{"formula": "Mg2Ni2AgZn5", "sg": "P4/mbm, tetragonal", "xc": "r²SCAN", "interband part of Im ε(ω) at a photon energy of 3 eV": 14, "interband part of Im ε(ω) at a photon energy of 5 eV": 3.9}
{"formula": "Y7In", "sg": "Fm-3m, cubic", "xc": "r²SCAN", "interband part of Im ε(ω) at a photon energy of 0.5 eV": 103, "interband part of Im ε(ω) at a photon energy of 0.75 eV": 56, "interband part of Im ε(ω) at a photon energy of 1 eV": 34, "interband part of Im ε(ω) at a photon energy of 1.25 eV": 34, "interband part of Im ε(ω) at a photon energy of 1.5 eV": 23, "interband part of Im ε(ω) at a photon energy of 2 eV": 11}
{"formula": "MgNbPd6", "sg": "P4/mmm, tetragonal", "xc": "r²SCAN", "interband part of Im ε(ω) at a photon energy of 0.5 eV": 14, "interband part of Im ε(ω) at a photon energy of 0.75 eV": 17, "interband part of Im ε(ω) at a photon energy of 1 eV": 38, "interband part of Im ε(ω) at a photon energy of 1.25 eV": 37, "interband part of Im ε(ω) at a photon energy of 1.5 eV": 41, "interband part of Im ε(ω) at a photon energy of 2 eV": 38}
{"formula": "BaSr2Pt", "sg": "Cmcm, orthorhombic", "xc": "r2SCAN+rVV10", "interband part of Im ε(ω) at a photon energy of 0.5 eV": 43, "interband part of Im ε(ω) at a photon energy of 0.75 eV": 38, "interband part of Im ε(ω) at a photon energy of 1 eV": 28, "interband part of Im ε(ω) at a photon energy of 1.25 eV": 20, "interband part of Im ε(ω) at a photon energy of 1.5 eV": 16, "interband part of Im ε(ω) at a photon energy of 2 eV": 9.8}
{"formula": "Y5Rh4Au", "sg": "P4/mmm, tetragonal", "xc": "r²SCAN", "interband part of Im ε(ω) at a photon energy of 3 eV": 8.4, "interband part of Im ε(ω) at a photon energy of 5 eV": 8.5}
{"formula": "Ba6Mg5In", "sg": "Immm, orthorhombic", "xc": "r²SCAN", "interband part of Im ε(ω) at a photon energy of 0.5 eV": 57, "interband part of Im ε(ω) at a photon energy of 0.75 eV": 33, "interband part of Im ε(ω) at a photon energy of 1 eV": 19, "interband part of Im ε(ω) at a photon energy of 1.25 eV": 12, "interband part of Im ε(ω) at a photon energy of 1.5 eV": 12, "interband part of Im ε(ω) at a photon energy of 2 eV": 14}
{"formula": "Tm2RuB6", "sg": "Pbam, orthorhombic", "xc": "r²SCAN", "interband part of Im ε(ω) at a photon energy of 3 eV": 16, "interband part of Im ε(ω) at a photon energy of 5 eV": 8.7}
{"formula": "Pt8In2Sb", "sg": "P4/mmm, tetragonal", "xc": "r²SCAN", "interband part of Im ε(ω) at a photon energy of 0.5 eV": 30, "interband part of Im ε(ω) at a photon energy of 0.75 eV": 20, "interband part of Im ε(ω) at a photon energy of 1 eV": 37, "interband part of Im ε(ω) at a photon energy of 1.25 eV": 59, "interband part of Im ε(ω) at a photon energy of 1.5 eV": 62, "interband part of Im ε(ω) at a photon energy of 2 eV": 34}
{"formula": "Sr2AuZn", "sg": "P21/m, monoclinic", "xc": "r²SCAN", "interband part of Im ε(ω) at a photon energy of 3 eV": 3.9, "interband part of Im ε(ω) at a photon energy of 5 eV": 4.0}
{"formula": "Zn2Ga3Sn", "sg": "Cmcm, orthorhombic", "xc": "r²SCAN", "interband part of Im ε(ω) at a photon energy of 0.5 eV": 263, "interband part of Im ε(ω) at a photon energy of 0.75 eV": 173, "interband part of Im ε(ω) at a photon energy of 1 eV": 110, "interband part of Im ε(ω) at a photon energy of 1.25 eV": 75, "interband part of Im ε(ω) at a photon energy of 1.5 eV": 49, "interband part of Im ε(ω) at a photon energy of 2 eV": 22}
{"formula": "Au6Zn2Ge", "sg": "C2/m", "xc": "r²SCAN", "interband part of Im ε(ω) at a photon energy of 3 eV": 8.0, "interband part of Im ε(ω) at a photon energy of 5 eV": 4.8}
{"formula": "Rh2MoGa", "sg": "P4/mmm", "xc": "r²SCAN", "interband part of Im ε(ω) at a photon energy of 3 eV": 23, "interband part of Im ε(ω) at a photon energy of 5 eV": 9.3}
{"formula": "Sc3TiAs4", "sg": "Cmmm, orthorhombic", "xc": "r²SCAN", "interband part of Im ε(ω) at a photon energy of 3 eV": 13, "interband part of Im ε(ω) at a photon energy of 5 eV": 9.2}
{"formula": "Li4AgCu3F12", "sg": "Im-3, cubic", "xc": "r2SCAN+U", "interband part of Im ε(ω) at a photon energy of 0.5 eV": 1.2, "interband part of Im ε(ω) at a photon energy of 0.75 eV": 0.01, "interband part of Im ε(ω) at a photon energy of 1 eV": 0.00, "interband part of Im ε(ω) at a photon energy of 1.25 eV": 0.30, "interband part of Im ε(ω) at a photon energy of 1.5 eV": 1.2, "interband part of Im ε(ω) at a photon energy of 2 eV": 0.28}
{"formula": "TiTaW2", "sg": "F-43m, cubic", "xc": "r²SCAN", "interband part of Im ε(ω) at a photon energy of 0.5 eV": 62, "interband part of Im ε(ω) at a photon energy of 0.75 eV": 17, "interband part of Im ε(ω) at a photon energy of 1 eV": 11, "interband part of Im ε(ω) at a photon energy of 1.25 eV": 9.6, "interband part of Im ε(ω) at a photon energy of 1.5 eV": 11, "interband part of Im ε(ω) at a photon energy of 2 eV": 19}
{"formula": "SrLaSeS", "sg": "R3m, rhombohedral", "xc": "r2SCAN+rVV10", "interband part of Im ε(ω) at a photon energy of 3 eV": 0.72, "interband part of Im ε(ω) at a photon energy of 5 eV": 5.6}
{"formula": "Mg4In7Bi", "sg": "C2/m, monoclinic", "xc": "r²SCAN", "interband part of Im ε(ω) at a photon energy of 3 eV": 7.0, "interband part of Im ε(ω) at a photon energy of 5 eV": 1.5}
{"formula": "Ti4FeCo3", "sg": "P4/mmm, tetragonal", "xc": "r²SCAN", "interband part of Im ε(ω) at a photon energy of 3 eV": 27, "interband part of Im ε(ω) at a photon energy of 5 eV": 9.3}
{"formula": "Ta12Cr", "sg": "R-3m, rhombohedral", "xc": "r²SCAN", "interband part of Im ε(ω) at a photon energy of 3 eV": 18, "interband part of Im ε(ω) at a photon energy of 5 eV": 11}
{"formula": "Ra2EuWO6", "sg": "Fm-3m, cubic", "xc": "r²SCAN", "interband part of Im ε(ω) at a photon energy of 0.5 eV": 10, "interband part of Im ε(ω) at a photon energy of 0.75 eV": 5.3, "interband part of Im ε(ω) at a photon energy of 1 eV": 4.4, "interband part of Im ε(ω) at a photon energy of 1.25 eV": 5.6, "interband part of Im ε(ω) at a photon energy of 1.5 eV": 0.34, "interband part of Im ε(ω) at a photon energy of 2 eV": 0.00}
{"formula": "PtIn5", "sg": "P21/m", "xc": "r²SCAN", "interband part of Im ε(ω) at a photon energy of 3 eV": 9.7, "interband part of Im ε(ω) at a photon energy of 5 eV": 4.0}
{"formula": "SrCu3Ge2", "sg": "C2/m, monoclinic", "xc": "r²SCAN", "interband part of Im ε(ω) at a photon energy of 3 eV": 10, "interband part of Im ε(ω) at a photon energy of 5 eV": 7.0}
{"formula": "La4AuBr5", "sg": "C2/m, monoclinic", "xc": "r2SCAN+rVV10", "interband part of Im ε(ω) at a photon energy of 3 eV": 3.4, "interband part of Im ε(ω) at a photon energy of 5 eV": 1.9}
{"formula": "RhInGa2", "sg": "Cmcm, orthorhombic", "xc": "r²SCAN", "interband part of Im ε(ω) at a photon energy of 0.5 eV": 25, "interband part of Im ε(ω) at a photon energy of 0.75 eV": 37, "interband part of Im ε(ω) at a photon energy of 1 eV": 39, "interband part of Im ε(ω) at a photon energy of 1.25 eV": 28, "interband part of Im ε(ω) at a photon energy of 1.5 eV": 26, "interband part of Im ε(ω) at a photon energy of 2 eV": 21}